crystal & symmetry & method & remark & alloy formation enthalpy from the Pm parent compounds SbGaSe$_{2}$Te and SbGaSe$_{2}$S [meV/atom] \\
\hline
ordered SbGaSe$_{2}$Te$_{0.5}$S$_{0.5}$ & Pm, monoclinic & MACE-MPA-0 (machine-learned potential) & doubtful: it includes the strain energy of another functional's geometry & 22.72 \\